Simulation summary

Q: What does HSEsol give for triclinic ZnCd2Hg3Te6 [P1] (remark: doubtful: it includes the strain energy of another functional's geometry)?
A: The energy of mixing from ZnHgTe2 and CdHgTe2 in the Cm structure is 1.515 meV/atom.